Computed values

r²SCAN+U gives Ag4MnCl7 [P1] a silver 4d density of states at the Fermi energy per eV per silver atom of 0.56, a manganese 3d density of states at the Fermi energy per eV per manganese atom of 0.29 and a chlorine 3p density of states at the Fermi energy per eV per chlorine atom of 0.44.